Calculated properties

amorphous InGaZnO4, Zn atom (bonded to 4 O at 1.89 to 2.14 Å), defect-free, quenched sample 6 by HSE06 on r²SCAN geometries (remark: such values missed their lab check; a learned potential made the glass) => ⁶⁷Zn quadrupole coupling constant (C_Q) 20.7 MHz
atomic chlorine adsorbed as a layer on Pt(111), 1.29 nm² cell by harmonic free energies on r²SCAN+rVV10//rev-vdW-DF2 (remark: rough, and ignores reactions) => coverage in equilibrium with 10 Pa of Cl2 at 200 °C 9.3 per nm², coverage in equilibrium with 10 Pa of Cl2 at 300 °C 7.8 per nm², coverage in equilibrium with 10 Pa of Cl2 at 400 °C 7.8 per nm²
wurtzite ZnO in P63mc, hexagonal, Si_O center by r²SCAN with HSE06 band edges (remark: an unsure finite-size correction; the host's gap may be too narrow) => (+2/+4) defect level above the top of the valence band 1.65 eV, (+2/+4) defect level below the bottom of the conduction band 0.90 eV
(001)-oriented polar orthorhombic HfO2 (space group Pca2_1) between short-circuited (111)-oriented palladium electrodes, 8 cation planes thick, fcc Pd strained to fit the film, abrupt single-domain model, polarization counted from cubic fluorite by PBEsol on r²SCAN+rVV10 geometries (remark: the same calculation in r2SCAN+rVV10 missed its lab check; the electrode is strained by up to 5.3%; an electrode reconstructed; includes any change in the interface's bonding) => switching-induced shift of the electron injection barrier (P away from minus toward the electrode) -0.38 eV
a regular In-O bond near the interface of amorphous SiO2 on amorphous InGaZnO4 (model 2), 0.4 Å into the amorphous SiO2 from interface 1, total charge 0, reaction: among the atoms of In-O + HCl, a step that breaks In-O, In-O and In-O and forms In-O, In-O, In-Cl and Zn-O by HSE06 + transition-state theory with a kT/h prefactor (remark: one path at one site in one model; a more direct path may be much lower; an end point may not be fully relaxed; may include a change elsewhere in the stack; more than one step, with one saddle converged; not checked against measurements) => log10 of the forward rate per second (at 125 °C) 5.3, log10 of the forward rate per second (at 400 °C) 8.7
diamond-cubic Ge in Fd-3m, cubic, V_Ge center, in its lowest form at each charge by HSE06 (remark: the spin is unsure) => (-1/0) defect level above the top of the valence band 0.16 eV, pressure coefficient of ε(0/-1) − E_V 33 meV/GPa, pressure coefficient of the energy separation from the (0/-1) level up to the CBM 18 meV/GPa
polar orthorhombic (Pca21) HfO2 with Al on 6.25% of the cation sites and compensating vacancies on 1.56% of the O sites, stress-free, one quasi-random Hf30Al2O63 cell, lowest unconstrained path found for polarization reversal in 32 formula units by r²SCAN+rVV10 (remark: the saddle is unconfirmed) => average volume per cation in the transition-state structure 32.96 Å³, calculated band-gap energy (at the transition state) 4.37 eV
isolated Sn atom on a suspended pristine InSe monolayer by rev-vdW-DF2 on r²SCAN+rVV10 geometries (remark: the same calculation in r2SCAN+rVV10 missed its lab check) => E_b at the lowest-energy site, relative to the free atom (positive = bound) 1.51 eV, energy of the transition state for crossing the sheet, with the free atom as zero 0.10 eV
CCCHCHCC* fragmentation step giving CHCHCC* + C2* on an Mo(321) slab by optB88-vdW//rev-vdW-DF2 (remark: not checked against measurements) => ΔE of reaction with adsorbates at infinite separation -0.38 eV
OsAl in Pm-3m, cubic, N diffusing interstitially by r²SCAN+rVV10 on rescaled r²SCAN geometries (remark: not checked against measurements) => activation barrier for 3D migration neglecting zero-point vibrational energy 1.94 eV, E_m for 3D diffusion (incl. r2SCAN ZPE) 1.92 eV
gaseous C2H6 by PBE0-D3(BJ) => C-H interatomic distance 1.09 Å, C-C distance 1.52 Å
CoCl2(10-14) with one added CoCl2 unit, reaction Co* + 2 Cl* → CoCl2(g) at the added Co atom (originally bonded to 4 Cl), 1.49 nm² cell by HSE06-D3(BJ)//r²SCAN+rVV10 (remark: not checked against measurements) => desorption energy of the volatile etch product 1.43 eV
Ir(111) + 5.9 Cl nm⁻² (terrace), etch step *IrCl2 + *Cl → IrCl3(g) (the Ir is an adatom, and takes Cl from the terrace), 1.02 nm² cell by RPBE//r²SCAN+rVV10 (remark: not checked against measurements; the open-shell product is less sure) => overall barrier including desorption (largest rise from any state to a later one) 2.43 eV
single-layer MoS2 with an amorphous SiO2 overlayer, O atom (bonded to 2 Si at 1.62 to 1.63 Å with an angle of 124°; 6.4 Å into the amorphous SiO2 from the interface) in a stack by HSE06 ΔSCF on HSE06+D3(BJ) geometries (remark: atoms' shifts narrowly missed their lab check; one small model of the interface) => ΔBE(O 1s) vs. the amorphous SiO2 interior mean -0.04 eV
diamond cubic Si in Fd-3m, N on Si's site next to interstitial C, charge -1, C1 symmetry, local vibrational mode: the 2nd highest of 5 by RPBE at r²SCAN's lattice => harmonic frequency calculated in the 64-atom host supercell with one k-point 698 cm⁻¹
Ca-Zr codoped zincblende Al0.75Sc0.25N with 2.08% and 2.08% of the cations replaced, respectively, stress-free, one quasi-random Al34Sc12ZrCaN48 cell by r²SCAN+rVV10 => mean Bader net atomic charge on aluminum 2.48 e, mean Bader net atomic charge on scandium 1.86 e, mean Bader net atomic charge on calcium 1.41 e, mean Bader net atomic charge on zirconium 2.27 e, mean Bader net atomic charge on nitrogen -2.30 e
coherently strained Pt on Al(110) by rev-vdW-DF2 (remark: the same calculation in r2SCAN+rVV10 missed its lab check on wetting; the program warned about an electronic state; the first layer mixes with or tears the substrate; includes a change of the substrate itself) => adsorption energy per atom of the first monolayer, free-atom reference (positive = exothermic) 7.92 eV
α-cristobalite SiO2(101) with 4.9 single silanols per nm², Zr atom (in C7H12NZr; bonded to H, N and 5 C, and to O of the surface) of the adsorbed product of the step O-Zr(C5H5)(NMe2)2* → O-ZrH(C5H5)(NMe2)* + MeN=CH2 (earlier: ZrCp(NMe2)3 binds at O-H and loses NMe2 as HNMe2), coverage 0.61 per nm² by r²SCAN+rVV10 (remark: the product may have lower forms) => Zr-H bond distance 1.92 Å, Zr-N bond distance 2.02 Å, minimum Zr–C bond length 2.49 Å, maximum bond distance r_max(Zr–C) 2.53 Å, adsorbate–surface Zr–O bond length 1.98 Å, height z (z = 0 at the top heavy atom of the adsorbate-free surface) 1.5 Å
magnesium- and zirconium-codoped wurtzite AlN, with 8.33% and 8.33% of cation sites occupied, respectively, (0001) film at +1% biaxial strain, one quasi-random Al40Mg4Zr4N48 cell, single domain by PBEsol (remark: not checked against measurements) => piezoelectric coefficient e33 2.28 C/m2, piezoelectric coefficient e31 -0.66 C/m2, piezoelectric coefficient e15 -0.27 C/m2, effective thin-film piezoelectric coefficient e31,f -1.69 C/m2
clean Cu(111) surface, tricarbonyl(trimethylenemethane)ruthenium adsorbed on a full inhibitor layer of methanesulfonic acid (bound by MeSO3H → CH3SO3* + ½ H2; 5.4 per nm²), 1.48 nm² cell, gas at 10 Pa by transition-state theory on rev-vdW-DF2//r²SCAN+rVV10 (remark: not checked against measurements; the reference layer relaxed to a lower form; with estimated vibrations) => base-10 logarithm of the equilibrium fractional coverage of the intact adsorbate at 250 °C, without reactions -10.5
gas-phase reaction Ta(NtBu)F3 → Ta(NtBu)F2 + F by PBE0-D3(BJ) => Ta-F bond length to the leaving ligand in the reactant 1.873 Å, summed Wiberg-Mayer bond order to the departing ligand 0.78, relaxed force constant (1/compliance constant) of the scissile bond 446 N/m, Bader charge of the leaving ligand in the reactant -0.69 e, unrelaxed electronic dissociation energy 643 kJ mol⁻¹
the aqueous cleavage of the Si-Si bond of Si(SiH3)F2-SiH3 (a cluster model of silicon) by OH⁻ with N(CH3)4⁺, 3 further explicit waters, etchant at 1 mol/L, its parts already together, associative path by r²SCAN-D4/SMD//B3LYP-D4 (remark: this method missed its lab check) => Gibbs free energy of the reactant complex relative to the separated reactants at 25 °C 27.6 kJ mol⁻¹, ΔG_IM relative to the sum of the isolated reactants (adduct intermediate, T = 25 °C) -53.0 kJ mol⁻¹, G_TS2 − ΣG(isolated reactants) at 25 °C (cleavage of the Si–Si bond and transfer of H) -9.2 kJ mol⁻¹, ΔG(separated reactants → product complex) at 25 °C -160.2 kJ mol⁻¹
a single Al adatom on bare NiAl(110) by transition-state theory on r²SCAN+rVV10 (remark: this method missed its lab check on barriers) => jump rate per path in the next-easiest direction after the easiest at 25 °C 110 s⁻¹, jump rate per path in the next-easiest direction after the easiest at 100 °C 14000 s⁻¹, jump rate per path in the next-easiest direction after the easiest at 250 °C 3.8e+06 s⁻¹, jump rate per path in the next-easiest direction after the easiest at 400 °C 8.4e+07 s⁻¹
N at the asymmetric 60° grain boundary (-9 3 4)/(-5 -1 20) in C11b MoSi2, lowest arrangement found, 3.32 solute atoms per nm² by LAK + Landauer transport (remark: the same calculation in r2SCAN missed its lab check on pure metals' clean boundaries; the solute changed the boundary's structure; sensitive to the cell, as the crystal has few channels; may not be converged) => RA_doped − RA_clean 11.1 fΩ m², area-specific resistance 37.3 fΩ m², mean reflection coefficient for electrons arriving from the (-9 3 4) grain 79.5 %, mean reflection coefficient for electrons arriving from the (-5 -1 20) grain 82.1 %, areal Landauer conductance 0.02165 ×10¹⁵ S/m²